pristine rutile TiO2(110) after substitution of 2 F for each of 2.6 O/nm², 1.15 nm² cell by r2SCAN+rVV10 (remark: from a provisional projection; sensitive to the slab's thickness) => mean ICOHP of the intact back bonds to O before the modification (surface Ti bonded to 1 F of the added atoms) -4.18 eV, mean ICOHP of the intact back bonds to O after the modification (surface Ti bonded to 1 F of the added atoms) -4.04 eV
4H-silicon carbide, fluorine–arsenic complex (FC–AsSi), in its lowest form at each charge by r2SCAN (remark: not checked against measurements) => relaxation volume (charge +2, Fermi level at the valence band top) 7.7 Å³, relaxation volume (charge +2, Fermi level at the conduction band bottom) 8.5 Å³, slope of the formation energy with tensile biaxial strain in the (001) plane (charge +2, Fermi level at the valence band top) -313 meV/%, slope of the formation energy with tensile strain under uniaxial stress along [100] (charge +2, Fermi level at the valence band top, minimum over orientations) -166 meV/%, slope of the formation energy with tensile strain under uniaxial stress along [100] (charge +2, Fermi level at the valence band top, maximum over orientations) -43 meV/%
bare Mo(110) slab, Ti atom (in Cl2Ti; bonded to 2 Cl, and to 4 Mo of the surface) of reacted TiCl4 (split into Cl2Ti (on Mo) and 2 × Cl (on Mo)), coverage 0.89 per nm² by PBEsol ΔSCF on r2SCAN+rVV10 geometries (remark: its lab check passed, but had no case like this; its calibration, in a metal, may not carry over; other products may be lower; less sure for a transition metal in a compound) => core-level Ti 2p3/2 binding energy (from the Fermi level, calibrated to one measured line) 454.15 eV
polar orthorhombic (Pca21) Hf0.5Zr0.5O2 with Ca on 9.38% of the cation sites and compensating vacancies on 4.69% of the O sites, stress-free, one quasi-random Zr15Hf14Ca3O61 cell, uniform polarization reversal with the polar and spacer layers swapping roles by HSE06 on r2SCAN+rVV10 geometries (remark: a more distorted form of the stress-free polar phase is lower; includes an atom's hop to another site) => calculated band gap (at the transition state) 5.46 eV
Ru(0001) (clean surface), reaction EtI → I* + C2H5* (EtI = iodoethane), 1.01 nm² cell by rev-vdW-DF2//r2SCAN+rVV10 (remark: r2SCAN+rVV10 missed its lab check on barriers; its electronic state is in doubt) => activation barrier (from the adsorbed state) 0.19 eV, transition-state energy (relative to the separated reactants) -1.21 eV
baddeleyite-type hafnium oxide, vacancy–indium complex (VO–InHf), on the O site with 3 Hf neighbours at a mean 2.08 Å, net spin 0 μB at charge -1 and 1 μB at charge -2 by r2SCAN (remark: one charge would lose its carrier to a band; the host also self-traps holes; such energies were too low in their lab check) => vertical emission energy if radiative (hole capture at charge -2) 3.80 eV
the gas-phase dissociative electron attachment e⁻ + CdF2 → CdF⁻ + F by PBE0-D3(BJ)//ωB97X-D3(BJ) (remark: not checked against measurements) => thermochemical threshold energy at 0 K 2.23 eV
oxygen vacancy in amorphous In2O3, mean over samples by HSE06 + transition-state theory with r2SCAN prefactors (remark: a learned potential made the glass; not checked against measurements) => activation energy of the defect's diffusivity (charge +2, 100 to 400 °C) 1.13 eV
non-crystalline Al2O3, reaction Al-O + H2S → Al-SH + H-O of one molecule with one Al-O bond, at one 1.82 Å bond picked as typical, with the attacked Al bonded to 5 O, and the leaving O to 3 Al at angles of 118° and 132° to the bond by PBE0-D3(BJ) on r2SCAN+rVV10 geometries (remark: not checked against measurements; a learned potential made the glass; other bonds change too; the search is unsure in glasses with a metal; includes a lasting rearrangement of the glass) => energy of the molecule beside the bond before it reacts (relative to the free gas and the empty glass) 3.87 eV
the reaction CH3C(CH2)CH3* → CH3C(CH)CH3* + H* on Si-terminated hexagonal MoSi2(10-11) by harmonic transition-state theory on rev-vdW-DF2 (remark: this method missed its lab check on barriers) => log10 of the forward rate constant in s⁻¹ (200 °C) 6.8, log10 of the forward rate constant in s⁻¹ (300 °C) 7.8, log10 of the forward rate constant in s⁻¹ (400 °C) 8.6, log10 of the backward rate constant in s⁻¹ (300 °C, per site at unit coverages) 8.2, log10 of the reaction probability per collision from the gas (300 °C) 0.0
bare amorphous InGaZnO4, S atom (bonded to H and C, and to Ga of the surface) of intact adsorbed EtSH, coverage 0.86 per nm² by PBEsol ΔSCF on r2SCAN+rVV10 geometries (remark: not checked against measurements; one small patch, and a learned potential made the glass; at best metastable, as a reacted form is lower) => core-level S 2p3/2 binding-energy shift (relative to S bonded to H and C in gaseous EtSH) 0.19 eV
isolated Na⁰–In⁰ atom pair, lowest electronic state found by scalar-relativistic r2SCAN => energy of the next electron configuration found above the lowest (2.2 Å apart) 0.32 eV, energy of the next electron configuration found above the lowest (2.4 Å apart) 0.39 eV, energy of the next electron configuration found above the lowest (2.6 Å apart) 0.22 eV
Si0.5Ge0.5(100)-(2×1), one H per dimer atom, with 6.5 H per nm² then replaced by Br, reaction H(surface) + HBr(g) → Br(surface) + H2(g), 1.23 nm² cell by rev-vdW-DF2//r2SCAN+rVV10 (remark: r2SCAN+rVV10 missed its lab check on metals; one random arrangement of the alloy) => mean reaction energy (from zero up to this coverage) -0.83 eV, mean reaction energy (from 4.9 per nm² up to this coverage) -0.71 eV
substitutional fluorine impurity (F_O) in amorphous In-Ga-Zn-O of composition In:Ga:Zn = 2:1:1, at an O site originally bonded to Zn at 1.98 Å, In at 2.07 Å, In at 2.15 Å, In at 2.28 Å by HSE06 (remark: a learned potential made the glass; not checked against measurements; one site in one model) => transition level below conduction band (+1/-1) -0.51 eV
diamond (carbon), monovacancy (VC), charge +1, spin 1/2, about C2v symmetry, nucleus: C with 4 C at 1.54 to 1.56 Å, 2.42 Å from the atom with the most spin, mean of 4 alike by HSE06 => isotropic ¹³C hyperfine coupling a 24.7 MHz, axial ¹³C hyperfine coupling b (A∥ = a + 2b) 3.76 MHz, net spin on the atom (in its Voronoi cell) 0.029 electrons, net s spin on the atom (in its PAW sphere) 0.004 electrons, net p spin on the atom (in its PAW sphere) 0.018 electrons
hexafluorobutadiene adsorbed on hydroxylated hexagonal La2O3(0001), with 10.0 OH per nm², coverage 0.83 per nm², intact by r2SCAN+rVV10 (remark: one of several forms of this termination; the surface is metastable, as it has a lower form; a bond of the surface opens) => net Bader charge on the adsorbate -0.33 e, vacuum level shift on adsorption 1.24 eV
Hf3Cu4Si2 (P-62m, #189), r2SCAN structure by r2SCAN => ballistic conductance per area (across the (0001) plane) 0.269 ×10¹⁵ S/m², ballistic conductance per area (across the (10-10) plane) 0.268 ×10¹⁵ S/m², ballistic conductance per area (across the (11-20) plane) 0.262 ×10¹⁵ S/m², ballistic conductance per area (across the (10-11) plane) 0.282 ×10¹⁵ S/m²
hydroxylated (101) surface of α-cristobalite SiO2, 4.9 OH nm⁻², all single silanols, reaction O-HfCl3* + H2S → O-HfCl2(SH)* + HCl (co-reactant's ligand exchange; following O-H* + HfCl4 → O-HfCl3* + HCl; the grafted Hf is bonded to one O and one OH of the surface), 1.63 nm² cell by rev-vdW-DF2//r2SCAN+rVV10 (remark: not checked against measurements) => adsorption energy before reaction (negative if bound) -0.47 eV, reaction energy (from the separated reactants to the separated products) 0.64 eV, reaction energy (from the separated reactants to the separated products, at the best site found) 0.57 eV, reaction energy (from the separated reactants to the adsorbed products, before desorption) 0.44 eV, desorption energy of the gaseous product 0.20 eV
(111)-oriented CoSi2 with a bare surface ending in the atomic planes Si, Co, Si, O atom (bonded to C; one of 3 alike) of intact adsorbed Co(CO)3(NO), coverage 0.91 per nm² by r2SCAN ΔSCF on r2SCAN+rVV10 geometries (remark: its lab check passed, but had no case like this; at best metastable, as a reacted form is lower) => core-level O 1s binding energy (from the Fermi level, calibrated to one measured line) 532.84 eV
the gas-phase dissociative electron attachment e⁻ + CoCp(C2H4)2 → CoCp(C2H4)⁻ + C2H4 by r2SCAN-D4//ωB97X-D3(BJ) (remark: not checked against measurements; the double hybrid and the other functionals disagree) => thermochemical threshold energy at 0 K 0.33 eV
Ti adatom on a free-standing 1H-WSe2 monolayer with a V_Se2 column vacancy (top and bottom Se of the same column missing) by RPBE on r2SCAN+rVV10 geometries (remark: not checked against measurements; leaving the opening costs more) => barrier to pass through the sheet from where it lands 2.51 eV
the fourth intermediate in the aqueous cleavage of the Si-N bond of Si(NH2)3-N(CH3)SiH3 (a cluster model of SiCN) by HF with H3O⁺, 3 further explicit waters, etchant at 1 mol/L, its parts already together, associative path; at this point: adduct by ωB97M-V/SMD//B3LYP-D4 => Si-N Wiberg bond order (bond to the leaving group) 0.48, intrinsic atomic orbital charge on the central Si 1.77 e, intrinsic atomic orbital charge on the leaving N -0.80 e
gaseous Se(nPr)Cl by PBE0-D3(BJ) => dipole moment 2.41 D, HOMO energy -6.47 eV, calculated HOMO-LUMO gap 4.59 eV, zero-point energy 251.0 kJ/mol, standard entropy at 298 K 363 J/(mol K), harmonic wavenumber of the strongest infrared band 3043 cm-1
zirconium nitride (Fm-3m, #225), molybdenum at an interstitial site (Mo_i) by RPBE on r2SCAN geometries (remark: not checked against measurements) => solution energy (against bulk Mo) 9.29 eV